At the HSE level, Ag on Si's site in diamond cubic Si in Fd-3m (in its lowest form at each charge) (remark: the spin is unsure; it may have changed its form) shows an ε(0/-1) − E$_{VBM}$ for the lowest-energy orientation under [110] uniaxial stress at +1% strain of 0.627 eV.